Simulation summary

According to r2SCAN, TiNb$_4$C$_4$ (space group I4/m, No. 87) has a D$_{calc}$ of 7.02 g/cm^3, a signed distance to the hull of all other phases (positive above) of 16 meV/atom, a crystal binding energy relative to isolated atoms of 7.48 eV/atom and a Fermi-level density of states of 0.42 per eV per atom.